Compound & Space group & Theory & Remark & Result \\
\hline
Ra$_{2}$SiO$_{4}$ & C2/m, No. 12 & DFT (r2SCAN) & - & calculated energy gap 4.5 eV \\
Ca2Pd2O5 & Pbam & DFT (r2SCAN) & - & average volume per atom 13 Å³/atom \\
Si$_{2}$CO$_{6}$ & R$\bar{3}$, No. 148 & r2SCAN+rVV10 & - & average volume per atom 15 Å³/atom \\
CrMnAsF & P2/m, No. 10 & r2SCAN+rVV10 & - & theoretical density 5.72 g/cc; energy relative to competing phases 86 meV per atom; atomization energy per atom 4.02 eV atom⁻¹; total DOS at the Fermi energy 0.23 per eV per atom \\
lutetium oxide (Lu$_{4}$O$_{5}$) & P$\bar{1}$, No. 2 & DFT (r2SCAN) & the magnetic order is undecided & maximum on-site magnetic moment 0.02 μ_B; μ$_{0M}$ 0.02 T \\
magnesium niobium oxide (MgNb$_{2}$O$_{4}$) & Pnnm, No. 58 & DFT (r2SCAN) & - & net spin moment 0.0 μ_B/atom \\
Zn$_{2}$Fe$_{3}$In$_{6}$VO$_{18}$ & P$\bar{6}$2m, No. 189 & r2SCAN+U & - & net spin moment 0.0 μ_B/atom \\
lanthanum iron nickel silicide (La$_{2}$FeNiSi$_{2}$) & P$\bar{4}$m2, No. 115 & DFT (r2SCAN) & - & E$_{f}$ -0.6 eV atom⁻¹ \\
CsMnIrH6 & P212121 & DFT (r2SCAN) & - & average volume per atom 12 Å³/atom \\
Ni4N & Pm-3m & DFT (r2SCAN) & - & theoretical density 8.16 g/cc; total DOS at the Fermi energy 0.89 per eV per atom \\
Co$_{2}$ClF$_{3}$ & P2/m, No. 10 & r2SCAN+U+rVV10 & - & E$_{f}$ -2.0 eV atom⁻¹ \\
Ca$_{3}$Fe$_{2}$C$_{2}$H & I$\bar{4}$m2, No. 119 & DFT (r2SCAN) & - & shear elastic modulus 36 GPa; Young's modulus E 88 GPa \\